Calculated properties

Formula & Space group & Case & Functional & Remark & ⁴⁷Ti isotropic hyperfine coupling constant [MHz] & Axial component of the ⁴⁷Ti hyperfine tensor, (A∥ − a$_{iso}$)/2 [MHz] \\
\hline
rutile TiO$_2$ & P4$_2$/mnm & Os substituting for Ti (Os$_\text{Ti}$), charge +3, spin 1/2, about D2h symmetry, nucleus: Ti with 6 O at 1.85 to 2.07 Å, 3.07 Å from the atom with the most spin, mean of 2 alike & DD-PBE0 on HSE06 geometries & hardly checked against measurements for such a metal & -12.7 & -1.69 \\